DFT results

Task: estimate the r2SCAN result for WMnCo$_2$ (P4/mmm).
Answer: unscreened plasma energy of free electrons 4.30 eV, least unscreened plasma energy over polarisations 3.96 eV, lowest plasmon 16.49 eV, sunlight absorbed by an opaque piece 46 %, daylight through a 10 nm film 16 % and width of hyperbolic range 0.00 eV

Task: estimate the r2SCAN result for EuPt$_2$Si$_2$ (I4/mmm).
Answer: unscreened plasma energy of free electrons 4.14 eV, least unscreened plasma energy over polarisations 2.98 eV, lowest plasmon 16.80 eV, plasmonic quality −ε1/ε2 at 633 nm 0.78, sunlight absorbed by an opaque piece 38 % and daylight through a 10 nm film 46 %

Task: estimate the r2SCAN result for Nb$_2$CuC MAX phase.
Answer: unscreened plasma energy of free electrons 4.26 eV, least unscreened plasma energy over polarisations 3.88 eV, lowest plasmon 17.98 eV, sunlight absorbed by an opaque piece 45 %, daylight through a 10 nm film 26 % and width of hyperbolic range 0.00 eV

Q: What does r2SCAN+rVV10 give for AgCuAs2Se4 (Fmm2)?
A: The unscreened plasma energy of free electrons is 2.49 eV, the least unscreened plasma energy over polarisations is 1.20 eV, the lowest plasmon is 17.76 eV, the plasmonic quality −ε1/ε2 at 633 nm is 0.51, the sunlight absorbed by an opaque piece is 38 % and the daylight through a 10 nm film is 35 %.

Task: estimate the r2SCAN result for Y$_6$Mg$_{23}$Pt (Fm$\bar{3}$m).
Answer: unscreened plasma energy of free electrons 2.30 eV, lowest plasmon 11.41 eV, plasmonic quality −ε1/ε2 at 633 nm 0.65, sunlight absorbed by an opaque piece 28 %, daylight through a 10 nm film 23 % and mean interband ε2 from 800 to 2500 nm 59

Task: estimate the r2SCAN result for Sc$_2$TiNi$_3$ (Immm).
Answer: unscreened plasma energy of free electrons 3.68 eV, least unscreened plasma energy over polarisations 1.98 eV, lowest plasmon 13.75 eV, sunlight absorbed by an opaque piece 43 %, daylight through a 10 nm film 28 % and width of hyperbolic range 0.00 eV

Task: estimate the r2SCAN result for ScZrCu2 (P4/mmm).
Answer: unscreened plasma energy of free electrons 3.82 eV, least unscreened plasma energy over polarisations 3.08 eV, lowest plasmon 13.33 eV, plasmonic quality −ε1/ε2 at 633 nm 0.29, sunlight absorbed by an opaque piece 41 % and daylight through a 10 nm film 40 %

Task: estimate the r2SCAN result for Pd$_2$Ag$_8$Au (C2/m).
Answer: unscreened plasma energy of free electrons 6.81 eV, least unscreened plasma energy over polarisations 6.70 eV, plasmonic quality −ε1/ε2 at 633 nm 1.2, sunlight absorbed by an opaque piece 24 %, daylight through a 10 nm film 40 % and width of hyperbolic range 0.00 eV

Q: What does r2SCAN give for ScHf2Ir4Zn (R-3m)?
A: The unscreened plasma energy of free electrons is 4.25 eV, the lowest plasmon is 15.09 eV, the sunlight absorbed by an opaque piece is 46 %, the daylight through a 10 nm film is 36 %, the width of hyperbolic range is 0.00 eV and the mean interband ε2 from 800 to 2500 nm is 33.

Task: estimate the r2SCAN result for Cu$_2$PdSi (Cmcm).
Answer: unscreened plasma energy of free electrons 4.59 eV, least unscreened plasma energy over polarisations 4.22 eV, lowest plasmon 14.97 eV, plasmonic quality −ε1/ε2 at 633 nm 0.58, sunlight absorbed by an opaque piece 37 % and daylight through a 10 nm film 27 %

Q: What does r2SCAN give for Ba2Au5Ga2 (P4/mmm)?
A: The unscreened plasma energy of free electrons is 5.17 eV, the lowest plasmon is 10.73 eV, the plasmonic quality −ε1/ε2 at 633 nm is 0.21, the sunlight absorbed by an opaque piece is 38 %, the daylight through a 10 nm film is 39 % and the width of hyperbolic range is 0.00 eV.

Task: estimate the r2SCAN result for Y$_2$Cu$_3$Ga (Fmmm).
Answer: unscreened plasma energy of free electrons 4.25 eV, least unscreened plasma energy over polarisations 3.74 eV, lowest plasmon 12.98 eV, plasmonic quality −ε1/ε2 at 633 nm 1.4, sunlight absorbed by an opaque piece 30 % and daylight through a 10 nm film 47 %

Task: estimate the r2SCAN result for SrTiRhP$_2$ (I$\bar{4}$m2).
Answer: unscreened plasma energy of free electrons 2.91 eV, least unscreened plasma energy over polarisations 1.53 eV, lowest plasmon 16.38 eV, sunlight absorbed by an opaque piece 57 %, daylight through a 10 nm film 34 % and width of hyperbolic range 0.00 eV

Q: What does r2SCAN give for SmPtGe (Pnma)?
A: The unscreened plasma energy of free electrons is 3.84 eV, the least unscreened plasma energy over polarisations is 3.36 eV, the lowest plasmon is 15.28 eV, the sunlight absorbed by an opaque piece is 50 %, the daylight through a 10 nm film is 35 % and the width of hyperbolic range is 0.00 eV.

Task: estimate the r2SCAN result for L12 Cu$_3$Ag.
Answer: unscreened plasma energy of free electrons 8.52 eV, lowest plasmon 8.99 eV, plasmonic quality −ε1/ε2 at 633 nm 1.7, sunlight absorbed by an opaque piece 18 %, daylight through a 10 nm film 44 % and mean interband ε2 from 800 to 2500 nm 3.7

Task: estimate the r2SCAN result for Zr2TiAuC (P4/mmm).
Answer: unscreened plasma energy of free electrons 2.97 eV, least unscreened plasma energy over polarisations 2.90 eV, lowest plasmon 15.59 eV, sunlight absorbed by an opaque piece 51 %, daylight through a 10 nm film 23 % and width of hyperbolic range 0.00 eV